Computed values

reaction Sc(Me-amd)Cp2* → Sc(CH3NC(CH3)NCH2)Cp2* + H* on Al/Sc-terminated Al3Sc(111) precovered with 2.0 (Cp) per nm², 2.03 nm² cell, Me-amd: N,N'-dimethylacetamidinate / harmonic transition-state theory on rev-vdW-DF2 (remark: this method missed its lab check on clean surfaces' barriers; any barrier to entering the layer is left out; may be too fast, as any rise to the separated fragments isn't counted) / log10 of the reactive sticking probability at 300 °C, assuming no blocking by the layer: -6.9
reaction Ru(cymene)(chd)* → Ru(cyclo[CH2CHCHCHCHCH])(cymene)* + H* on Ru(10-15), chd: 1,3-cyclohexadiene, cymene: p-cymene / r²SCAN+rVV10//rev-vdW-DF2 (remark: the same calculation in rev-vdW-DF2 missed its lab check; an adsorbate's ring lies on the surface, and has nearly left its metal) / barrier height from the adsorbed reactant to the transition state: 0.05 eV
hydroxylated m-HfO2(-111) with terminal and bridging OH coverages of 2.3 and 2.3 nm⁻², C atom (bonded to H and C, and to Hf of the surface) of intact adsorbed C2H2, coverage = 0.76/nm2 / r²SCAN ΔSCF on r²SCAN+rVV10 geometries (remark: its lab check passed, but had no case like this; a bond of the surface opens) / binding energy Eb of the carbon 1s level with respect to the vacuum level of the surface without adsorbates (calibrated to one measured line): 287.66 eV
Ir (space group Fm-3m, No. 225), C-F pair, with C interstitial and F substituting off-center for Ir,, supercell: 108 sites, separation: 3.89 Å, shared host neighbors: none, Ir neighbors: 6 for C, 3 for F / RPBE on rescaled r²SCAN geometries (remark: not checked against measurements; may include binding to the vacancy beside F; the interaction reaches far, so further shells and periodic images may matter) / E_bind (> 0 attractive, < 0 repulsive): 0.413 eV
F/SiO2(0001) (α-quartz, F coverage 9.7 nm⁻²), etch step (*O)SiF3 + CF4(g) → *OCF3 + SiF4(g) (CF4 breaking the last Si-O back bond; once the site has reacted with 1 HF), lateral cell size: 1.44 nm² / transition-state theory on HSE06-D3(BJ)//r²SCAN+rVV10 with a ωB97M-V cluster correction (remark: r2SCAN+rVV10 missed its lab check on barriers) / base-10 logarithm of the reaction rate in s⁻¹ per unoccupied site, starting from the gaseous reactant at 1 Torr and 25 °C: -73.1 / base-10 logarithm of the reaction rate in s⁻¹ per unoccupied site, starting from the gaseous reactant at 1 Torr and 250 °C: -41.5 / base-10 logarithm of the reaction rate in s⁻¹ per unoccupied site, starting from the gaseous reactant at 1 Torr and 600 °C: -24.5 / base-10 logarithm of the first-order rate constant in s⁻¹ for reaction of the adsorbed reactant at 25 °C: -64.8
amorphous multicomponent oxide with In, Ga and Zn cations in a mole ratio of 5:1:6, In atom (bonded to 5 O; to 6 O without the defect; 2.40 Å from the defect) at an O vacancy (charge +2; the missing O was bonded to 3 In; nearest metals In at 2.1 Å, In at 2.3 Å, In at 2.4 Å, In at 3.0 Å and In at 3.2 Å) / LAK on r²SCAN geometries (remark: such values missed their lab check, which had only other elements; a learned potential made the glass) / ¹¹⁵In quadrupolar coupling constant C_Q: 197 MHz
β-Si3N4(10-10) with 4.5 NH2 and 4.5 NH per nm², etch step (*N)3Si(NH2) + HCl(g) → (*N)2SiCl(NH2) + *NH (HCl breaking the Si-N back bond), 1.32 nm² cell / rev-vdW-DF2//r²SCAN+rVV10 (remark: r2SCAN+rVV10 missed its lab check on barriers; a higher saddle may lie on the way; the saddle covers only a later part of the step) / saddle-point energy relative to the separated-reactant asymptote: 0.68 eV
hydrolytic cleavage of the tantalum–oxygen bond of the Ta2O5 model compound TaO(OH)2-OTaO(OH)2 by H3O⁺ in aqueous acid, 4 more waters included explicitly, 1 mol dm⁻³ etchant, proceeds by hydrolysis / ωB97M-V/C-PCM//B3LYP-D4 (remark: this method missed its lab check; includes the metal's uptake of water; the metal may hold too few waters; forms with a further bridge, which can be much lower, were left out) / ΔG of the reactant complex vs. separated reactants (25 °C): -168.9 kJ mol⁻¹ / ΔG‡ (Ta–O cleavage, 25 °C, vs. separated reactants): -82.8 kJ mol⁻¹ / product-complex free energy at 25 °C, referenced to the free reactants: -124.9 kJ mol⁻¹
amorphous Ga2O3, Ga atom (bonded to 6 O; 3.83 Å from the defect) at an O vacancy (charge 0; the missing O was bonded to 3 Ga; nearest metals Ga at 1.4 Å, Ga at 1.5 Å, Ga at 2.8 Å, Ga at 3.2 Å and Ga at 3.3 Å) / LAK on r²SCAN geometries (remark: such values missed their lab check; a learned potential made the glass) / ⁷¹Ga quadrupolar coupling constant C_Q: -21.9 MHz
AlN, Sc_Al-V_Al associate, charge state -3 / r2SCAN meta-GGA / Bader charge on a single N atom at 1.7 Å from the defect centre: -2.15 e / Bader charge on a single N atom at 1.9 Å from the defect centre: -2.32 e / mean Bader charge per atom for 2 Al atoms lying 2.7 Å from the defect center: 2.39 e / mean Bader charge per atom for 2 N atoms lying 2.7 Å from the defect center: -2.28 e / mean Bader charge per atom for 2 N atoms lying 3.1 Å from the defect center: -2.33 e / Bader charge on a single Al atom at 3.4 Å from the defect centre: 2.40 e
a regular Si-O bond near the interface of SiO2 on Si0.75Ge0.25(001) strained to Si, 0.8 Å into the amorphous SiO2 from interface 1, total charge 0, reaction: Si-O + H2O → Si-OH + H-O / HSE06 + transition-state theory with a kT/h prefactor (remark: one path at one site in one model; the bonds that change differ from those named; not checked against measurements) / log10(k_forward [s⁻¹]), ZPE included, at 125 °C: -11.9 / log10(k_forward [s⁻¹]), ZPE included, at 400 °C: -1.5 / log10 of the ZPE-corrected reverse rate constant in s⁻¹ at 125 °C: 7.5 / log10 of the ZPE-corrected reverse rate constant in s⁻¹ at 400 °C: 9.9
an N vacancy with added 2 H near the interface of Si3N4 on Si(001), 3.7 Å into the amorphous Si3N4 from interface 1 / r2SCAN meta-GGA (remark: one site in one model; not checked against measurements) / binding energy of 2 H relative to free atoms (positive = bound), in charge state 0 before and after: 4.22 eV